Computed values

Within DFT (r2SCAN), In2AgLiS4 in No. 82 is found to have a static dielectric constant of 8. Within DFT (PBEsol), BiPO4 in No. 63 (under 6 GPa) is found to have a static dielectric constant of 23. AgCs2I in No. 160 was studied in DFT (PBEsol), where its static dielectric constant equals 6. Within DFT (r2SCAN), TiO2-II (-1.5% (001) biaxial strain) is found to have a static dielectric constant of 63. Experimentally, unstrained TiO2 (phase not stated) has a static permittivity of 90 (ceramic, at 1 MHz). Within DFT (r2SCAN), K2H2SSe in No. 6 is found to have a static dielectric constant of 6. LiNaAg2I4 in I-42m was studied in DFT (r2SCAN), where its static dielectric constant equals 5. Ba2NCl in No. 166 was studied in DFT-LDA (remark: doubtful), where its static dielectric constant equals 41. YRa2PO6 in No. 225 was studied in DFT (PBEsol), where its static dielectric constant equals 23. SrCaMgAs2 in Cmc21 was studied in DFT (r2SCAN), where its static dielectric constant equals 15. CuCNSe in No. 160 was studied in DFT (PBEsol), where its static dielectric constant equals 6. Ba4SSe3 in No. 65 (+2.4% (100) biaxial strain) was studied in DFT (r2SCAN), where its static dielectric constant equals 14. Rb2Ca2SbBi in No. 99 (+3% [100] uniaxial strain, lateral dimensions fixed) was studied in r2SCAN+D4, where its static dielectric constant equals 11.